V<sub>Sn</sub><sup>0</sup> in intermetallic Zr<sub>6</sub>PdSn<sub>2</sub> (P31m) (27-atom simulation cell) was studied in r²SCAN, where its density of states within about 0.4 eV of the Fermi level equals 0.977 states/eV per atom.
Within r²SCAN, Sc<sub>6</sub>MnZnN<sub>2</sub> (scandium manganese zinc nitride) (R32) (remark: doubtful: it includes the strain energy of another functional's geometry) is found to have an energy of mixing from Sc3ZnN and Sc3MnN in the R-3c structure of 9.375 meV/atom.
Within HSE06, K2SiAs2 (Ibam) is found to have a theoretical widest gap near the Fermi level of 1.770 eV and a theoretical gap between filled and empty levels of 1.770 eV.
H<sub>i</sub><sup>0</sup> in BaPbZr<sub>2</sub>O<sub>6</sub> (barium lead zirconium oxide) (Cm) (30-atom supercell, referenced to the pure elements) was studied in PBEsol, where its formation energy equals 1.26 eV.
Sc<sub>5</sub>SbTe<sub>4</sub> (I4/m) was studied in PBEsol, where its formation energy equals -1.15 eV per atom.
intermetallic Fe<sub>3</sub>Pt<sub>4</sub>PdNi<sub>4</sub> (Pm) was studied in MS1, where its density of states within about 0.4 eV of the Fermi level equals 0.642 states/eV per atom, its spin polarisation near the Fermi level equals -49.12 % and its largest spin moment on one atom equals 3.318 μB.
ZrNb<sub>2</sub>N (zirconium niobium nitride) (P4/nmm) was studied in r²SCAN, where its lattice constant a equals 3.313 Å, its lattice constant c equals 11.21 Å, its density equals 7.855 g/cm³, its mean distance to the nearest neighbour equals 2.319 Å and its mean distance from Nb to its nearest neighbour equals 2.469 Å.
Ga<sub>3</sub>AlP<sub>3</sub>As (Pmm2) was studied in r²SCAN, where its lattice constant a equals 3.896 Å, its lattice constant b equals 3.898 Å and its lattice constant c equals 11.02 Å.